{"formula": "InGaZnO4 quenched into the amorphous state at 3 K ps⁻¹", "case": "O atom (bonded to 1 Ga and 2 Zn; to 2 Ga and 2 Zn without the defect; 2.87 Å from the defect) at an O vacancy (charge +2; the missing O was bonded to 1 In, 1 Ga and 1 Zn; nearest metals Ga at 2.2 Å, In at 2.3 Å, Zn at 2.3 Å, Zn at 2.7 Å and Zn at 3.2 Å)", "xc": "LAK on r2SCAN geometries", "remark": "such values missed their lab check; a learned potential made the glass", "quadrupole coupling C_Q of ¹⁷O [MHz]": -3.78}